Simulation summary

With r2SCAN+rVV10, we obtain for the ligand transfer F* + NbCl5 → Cl* + NbFCl4, which hands Cl to a top Al atom (originally bonded to 4 F and 2 O) on amorphous AlOF (1.39 nm² cell) (remark: one site of one small amorphous model; the starting site has a lower form) a bond length of the newly formed Cl–Al bond in the product state of 2.60 Å.